Simulation summary

Formula, Space group, Case, Functional, Result
Ni₃Ag₂Bi, P-6m2, on the lattice of Ni3In2Bi, r2SCAN, mean distance to the closest neighbouring atom 2.620 Å; avg. NN distance at the Ag site (6 neighbors) 2.649 Å
SrVNO2, Ima2, on the lattice of SrNbNO2, HSE06, mean distance to the closest neighbouring atom 1.921 Å; avg. NN distance at the V site (6 neighbors) 2.061 Å